DFT results

Crystal & Case & Functional & Remark & Atomic s spin population ρ$_s$ in the PAW sphere [electrons] & p spin population ρ$_p$ inside the atom's PAW sphere [electrons] & d contribution to the atomic spin moment inside the PAW sphere [electrons] \\
\hline
amorphous InGaZnO4 & In atom (neighbours O at 2.01, 2.03, 2.12 and 2.12 Å; nearest metal In at 3.02 Å; 2.21 Å from the defect) at an O vacancy (charge +1; the missing O was bonded to 2 In and 1 Ga; nearest metals In at 2.1 Å, In at 2.2 Å, Ga at 3.0 Å, In at 3.2 Å and Ga at 3.5 Å) & r2SCAN meta-GGA & a learned potential made the glass; it may ionize in a larger cell; this form is never the stable one in HSE06 & 0.014 & 0.009 & 0.006 \\